r2SCAN+rVV10 gives monoclinic RbKBeI$_4$ (P2$_1$/m, No. 11) a principal EFG component V$_{zz}$ at the Rb site of 0.93 ×10²¹ V/m², an EFG asymmetry parameter η at the Rb site of 0.73, a size of the Rb NMR quadrupolar coupling C$_Q$ of 3.01 MHz, a highest-frequency Rb NQR line of 1.63 MHz, a principal EFG component V$_{zz}$ at the K site of -0.91 ×10²¹ V/m² and an EFG asymmetry parameter η at the K site of 0.71.
r2SCAN+U gives orthorhombic CaMn$_2$O$_4$ (Fddd, No. 70) a principal EFG component V$_{zz}$ at the Ca site of 5.84 ×10²¹ V/m², an EFG asymmetry parameter η at the Ca site of 0.04, a size of the Ca NMR quadrupolar coupling C$_Q$ of 5.76 MHz, a highest-frequency Ca NQR line of 1.23 MHz, a principal EFG component V$_{zz}$ at the Mn site of 4.59 ×10²¹ V/m² and an EFG asymmetry parameter η at the Mn site of 0.94.